Simulation summary

* orthorhombic Ni2 Si1 in Pnma, Br_i, Br on the Si site with the host atom pushed off it, p(Br2) = 1 bar, assuming no compound formation: DFT (r2SCAN) (remark: not checked against measurements; the whole cell distorts with the interstitial, so it may depend much on the cell's size; the small cell strains the interstitial, raising its energy) common logarithm of the equilibrium Br-to-host atom ratio in solid solution at 100 °C -107.3, common logarithm of the equilibrium Br-to-host atom ratio in solid solution at 400 °C -61.5, common logarithm of the equilibrium Br-to-host atom ratio in solid solution at 800 °C -40.2
* Pd in Fm-3m, interstitial Br, under 1 bar each of HBr and H2, if no compound forms: PBEsol on rescaled r2SCAN geometries (remark: not checked against measurements; run without spin, though r2SCAN would give the crystal moments; the small cell strains the interstitial, raising its energy) common logarithm of the equilibrium Br-to-host atom ratio in solid solution at 100 °C -69.7, common logarithm of the equilibrium Br-to-host atom ratio in solid solution at 400 °C -41.1, common logarithm of the equilibrium Br-to-host atom ratio in solid solution at 800 °C -27.8
* cubic Al1 Ni3 in Pm-3m, Br_i, p(Br2) = 1 bar, compound formation neglected: PBEsol on rescaled r2SCAN geometries (remark: not checked against measurements; run without spin, though r2SCAN would give the crystal moments; the small cell strains the interstitial, raising its energy) common logarithm of the equilibrium Br-to-host atom ratio in solid solution at 100 °C -73.9, common logarithm of the equilibrium Br-to-host atom ratio in solid solution at 400 °C -43.2, common logarithm of the equilibrium Br-to-host atom ratio in solid solution at 800 °C -29.0
* cubic Al3 Sc1 in Pm-3m, Br_i, kick-out configuration with Br on the Al site, in equilibrium with 1 bar HBr and 1 bar H2, provided no compound precipitates: RPBE on rescaled r2SCAN geometries (remark: not checked against measurements) common logarithm of the equilibrium Br-to-host atom ratio in solid solution at 100 °C -67.8, common logarithm of the equilibrium Br-to-host atom ratio in solid solution at 400 °C -39.5, common logarithm of the equilibrium Br-to-host atom ratio in solid solution at 800 °C -26.2